We ran DFT (PBEsol) on CuK5Sb2(10-10) surface (R-3m, no. 166) (film 6.8 angstroms in thickness) and found that its surface energy σ is 0.43 J/m^2.
When Cu3Co2Ti3(10-10) surface (P-62m, no. 189) (film 5.6 angstroms in thickness) is calculated with WC (remark: doubtful: it includes the strain energy of another functional's geometry), the surface energy σ is 2.92 J/m^2.
When the (010) surface of Zr2TiN2 (C2/m) (9.2 Å film) is calculated with hybrid DFT (HSE06) (remark: doubtful: it includes the strain energy of another functional's geometry), the surface energy σ is 1.70 J/m^2.
We ran hybrid DFT (HSE06) on the (100) surface of Au3InSb2 (I4/mmm) (7.9 Å film) (remark: doubtful: it includes the strain energy of another functional's geometry) and found that its surface energy σ is 0.62 J/m^2.